Calculated properties

According to rev-vdW-DF2//r2SCAN+rVV10, the removal of one surface atom as H2O(g) on rearranged form of fluorinated rutile TiO2(110), with terminal F and bridging F, after adsorbing 7.0 HF per nm² (1.15 nm² cell) (remark: not checked against measurements; a rebuilt layer, which a real surface needn't reach; an upper bound; sensitive to the slab's thickness) has a removal energy at the easiest site found, with any ligands taken from the surface of 1.10 eV.
According to HSE06 (relaxed in HSE06), one H2O inserted into the amorphous Ga2O3 network as either an intact molecule or a pair of hydroxyls (at a site beside a void where it rests at charge 0 as a whole molecule, with O bonded to Ga at 2.20 Å, Fermi level at the conduction band minimum, against water vapour) (remark: a learned potential made the glass; not checked against measurements, and a related check on crystals missed; without dispersion; one site in one model) has an energy of formation for charge state 0 of -0.03 eV.
At the scalar-relativistic r2SCAN level, a single gas-phase pair of neutral Ar and In atoms (lowest electronic state found, spin-unrestricted) shows a ⟨S^2⟩ at 2 Å separation of 0.76, a ⟨S^2⟩ at 2.2 Å separation of 0.76, a ⟨S^2⟩ at 2.4 Å separation of 0.76, a ⟨S^2⟩ at 2.6 Å separation of 0.76, a ⟨S^2⟩ at 2.8 Å separation of 0.76 and a ⟨S^2⟩ at 3 Å separation of 0.76.
According to LAK on r2SCAN geometries, an O atom (bonded to 1 In and 2 Ga; to 1 In, 2 Ga and 1 Zn without the defect; 3.93 Å from the defect) at interstitial H (charge -1; as H on metal; nearest metals Ga at 1.7 Å, Zn at 1.8 Å, Zn at 2.1 Å, Zn at 3.3 Å and Ga at 3.7 Å) in amorphous InGaZnO4 with a low mass density of 5.53 g cm⁻³ (remark: such values missed their lab check; a learned potential made the glass; usually not the lowest form at this charge; includes a lasting rearrangement of the glass) has a NQCC C_Q for ¹⁷O of 3.41 MHz.
At the HSE06 (partly with r2SCAN force constants) + T-matrix and Boltzmann transport level, zinc substituting for aluminum in α-aluminium oxide (charge -1, no free-carrier scattering, 1e20 defects/cm³, averaged over directions) (remark: the same calculation in r2SCAN missed its lab check on dopants that give free carriers) shows a lattice thermal conductivity at room temperature with defect scattering from the mass difference only of 33.3 W/m·K.
According to HSE06 hybrid DFT, Ho-doped polar orthorhombic Hf0.5Zr0.5O2 (Pca2₁) with Ho on 6.25% of cation sites and charge-compensating vacancies on 1.56% of O sites (stress-free, one quasi-random Hf15Zr15Ho2O63 cell) (remark: not checked against measurements) has a bulk modulus K (VRH) of 208 GPa and a GH of 104 GPa.
According to ωB97M-V/SMD//B3LYP-D4, Si(SiH3)2(OH)-GeH3 dissolved in water (before any attack on the bond shown by the dash) has a Wiberg bond order between the central Si and the leaving Ge of 0.94, an IAO net charge q(Si) of the central atom of 0.56 e, an intrinsic atomic orbital (IAO) charge of the departing germanium of 0.20 e, a highest occupied molecular orbital (HOMO) energy of -9.168 eV and a LUMO eigenvalue (state may have diffuse character) of 0.744 eV.
According to PBE0-D3(BJ)//ωB97X-D3(BJ), the entrance-channel complex of the gas-phase MoO2Br2 + Al(CH3)3 → MoO2(CH3)Br + Al(CH3)2Br exchange reaction (singlet) (remark: not checked against measurements) has a H − H(separated reactants) at 298 K of -45.5 kJ mol⁻¹.
At the DFT (PBEsol) level, the band of the free N-H stretch of weakly hydrogen-bonded NH2 bonded to Si (one mode per cell) at the reacting site after the step N-HfCl3* + NH3 → N-HfCl2(NH2)* + HCl (earlier: HfCl4 binds at N-H and loses Cl as HCl) on β-Si3N4(0001) with NH2 and NH coverages of 6.0 and 6.0 nm⁻² (1.5 nm² cell) (remark: the product may have lower forms) shows an average length of the stretching bonds of 1.022 angstrom.
According to RPBE ΔSCF on r2SCAN+rVV10 geometries, a C atom (in C14H16Ru; bonded to 2 H and 2 C; one of 2 alike) of reacted Ru(EtCp)2 (split into C14H16Ru (on Ru) and 2 × H (on Ru)) on clean Ru(0001) surface (coverage 0.99 per nm²) (remark: its lab check passed, but had no case like this; other products may be lower; the hole is probably overscreened in this small cell; a charge-transfer final state, so the main line may lie higher) has a BE(C 1s) relative to the Fermi edge with single-line experimental calibration of 285.72 eV.
At the optB88-vdW//rev-vdW-DF2 level, CHCCHCCH adsorbed on Al-terminated RuAl(100) (remark: the same calculation in rev-vdW-DF2 missed its lab check) shows a formation energy relative to CH4(g) and H2(g) of 6.63 eV.
According to LC-ωPBE-D3(BJ)/SMD//B3LYP-D4, the aqueous cleavage of the Sn-O bond of Sn(OH)3-OZn(OH)(H2O)2 (a cluster model of an oxide of In, Ga, Zn or Sn, such as IGZO or ITO) by H3PO4 (3 further explicit waters, etchant at 1 mol/L, a path on which the metal first binds the new group) (remark: this method missed its lab check; includes the metal's uptake of water; the metal may hold too few waters; forms with a further bridge, which can be much lower, were left out) has a ΔG(separated reactants → reactant complex) at 25 °C of -110.4 kJ mol⁻¹, a free energy of intermediate 1 (bond not yet cleaved, new ligand other than water bound to the metal) at 25 °C with respect to the separated reactants of -142.9 kJ mol⁻¹, a ΔG of the second intermediate vs. separated reactants (bond intact, new ligand other than H2O on the metal, 25 °C) of -111.9 kJ mol⁻¹, a Gibbs free energy of TS3 (Sn-O bond cleavage) relative to the separated reactants at 25 °C of -96.5 kJ mol⁻¹ and a relative Gibbs energy of the post-reaction complex (25 °C, separated reactants as zero) of -104.0 kJ mol⁻¹.
According to HSE06 hybrid DFT, H_i in a-In-Zn-O (In:Zn = 2:1) (168-atom sample no. 5) (remark: a learned potential made the glass; not checked against measurements; the RPA puts such levels lower in energy; the trap may ionise in a larger cell) has an Ec − E(+1/-1), lowest-energy site for each charge state of -1.01 eV.
At the PBE0-D3(BJ)/SMD//B3LYP-D4 level, the bond-cleaving attack of HF, accompanied by H3PO4, on the Si–N bond of the Si3N4 cluster model Si(NH2)2(OH)-NHSiH3 in water (3 further explicit waters, etchant at 1 mol/L, its parts already together, associative path) (remark: this method missed its lab check) shows a relative Gibbs energy of the post-reaction complex (25 °C, separated reactants as zero) of -121.4 kJ mol⁻¹.
According to HSE06 hybrid DFT, interstitial tungsten in zircon (ZrSiO4) (remark: a lower state may be missing; spin-orbit coupling matters here, and is left out; less sure for a partly filled d or f shell; an unsure finite-size correction; the host's gap may be too narrow; this method missed its lab check) has an E(6+/5+) - E_VBM of 1.38 eV and an E_CBM - E(6+/5+) of 5.07 eV.
At the ωB97M-V//ωB97X-D3(BJ) level, the gas-phase reaction MoOCl4 + SiF(OSiH3)3 → Mo(OSi(OSiH3)3)Cl4F (second reactant: a molecular model of a fluoride; surface modeled: silica) (remark: not checked against measurements) shows a ΔH‡(298 K) relative to separated reactants on the singlet surface of 123.8 kJ mol⁻¹.
At the r2SCAN+rVV10 level, the ligand transfer O* + PCl3 → O-PCl2* + Cl*, which hands Cl to a top Mo atom (originally bonded to 6 O) on pristine α-MoO3(010) (1.29 nm² cell) (remark: not checked against measurements; a structure isn't fully relaxed; its electronic state is in doubt; the slab may be too thin) shows a reaction energy from the separated reactants to the product of -0.21 eV.
According to r2SCAN-D4/SMD//B3LYP-D4, the aqueous cleavage of the Sb-O bond of Sb(OH)2-OSb(OH)2 (a cluster model of the native oxide of a III-V compound of Sb) by OH⁻ (3 further explicit waters, etchant at 1 mol/L, associative path) (remark: this method missed its lab check) has an overall free-energy barrier ΔG‡ (25 °C, largest climb from the reactants or any earlier minimum) of 20.2 kJ mol⁻¹ and a decadic logarithm of the Eyring–Polanyi rate per bond in s⁻¹ at 25 °C with etchant at 1 mol dm⁻³ of 9.3.
At the r2SCAN meta-GGA level, interstitial cobalt in vanadium aluminium carbide (V2AlC) in #194 shows a local magnetic moment on Co of 0.56 μ_B, a V_rel of 10.5 Å³, a shortest cobalt-aluminum distance of 2.11 angstrom and a shortest cobalt-vanadium distance of 2.68 angstrom.
According to B2GP-PLYP-D3(BJ)//ωB97X-D3(BJ), gaseous CuCl(NH2) (name: amidochlorocopper) (remark: not checked against measurements; the double hybrid and the other functionals disagree) has an adiabatic ionization energy (rearranged cation) of 8.35 eV, an EA_vert of 3.49 eV and an electron affinity E(optimized neutral) − E(optimized anion) of 3.58 eV.
According to B2GP-PLYP-D3(BJ)//ωB97X-D3(BJ), the gas-phase dissociative electron attachment e⁻ + SbCl2(NHMe) → SbCl2⁻ + NHMe (remark: not checked against measurements; a ground state's spin is unsure) has a thermodynamic threshold energy at 0 K of 0.83 eV.
According to PBEsol ΔSCF on r2SCAN geometries, interstitial hydrogen in hafnium(IV) silicate (HfSiO4) in #141 (charge +1, atom: Hf with 8 O at 2.04 to 2.29 Å and 1 H at 2.53 Å, 2.5 Å from the defect) (remark: such values missed their lab check, which had only other elements; the frozen core may make Hf's shifts 10 to 20% too large) has a Hf 4f core-electron binding energy shift (ΔCEBE) relative to the pristine lattice of 0.45 eV.
At the HSE06 hybrid DFT level, Ga on Si's site next to N on O's site in alpha-quartz SiO2 in P3221 (charge 0, spin 1, about C1 symmetry, nucleus: N with 1 Si at 1.77 Å and 1 Ga at 2.00 Å, part of the defect and with the most spin) shows a p-orbital spin population in the atom's PAW sphere of 1.174 electrons.
According to r2SCAN+rVV10, one Hf atom on free-standing graphene with a divacancy whose 4 rim atoms each carry one H (remark: not checked against measurements; leaving the opening costs more) has a cross-layer diffusion barrier starting at the landing site of 1.19 eV.